According to r2SCAN, Zr3MoSe6 (zirconium molybdenum selenide) [R-3] has a formation energy of -1.32 eV per atom. According to mBEEF, Ge1 Ir2 Si1 [P4/nmm] has a formation energy of -0.22 eV per atom. At the r2SCAN level, VMn intermetallic [Imma] shows a formation energy of -0.05 eV per atom. At the AM05 level, HfNi4S4 [I-42m] shows a formation energy of -0.49 eV per atom.